First-principles data

At the LAK ΔSCF on r²SCAN geometries level, a Ga atom (neighbours O at 1.76, 1.77 and 1.80 Å; nearest metal Ga at 3.07 Å; 2.54 Å from the defect) at an O vacancy (charge +2; the missing O was bonded to 1 In, 1 Ga and 1 Zn; nearest metals Zn at 1.9 Å, In at 2.2 Å, Ga at 2.5 Å, Ga at 3.2 Å and Ga at 3.3 Å) in low-density a-InGaZnO₄ model with ρ = 4.75 g·cm⁻³ (remark: not checked against measurements; a learned potential made the glass; without the cell's charged background, about 0.2 eV higher per unit of positive charge) shows a core-level Ga 2p binding-energy shift (relative to its element's mean in the defect-free film) of 0.93 eV.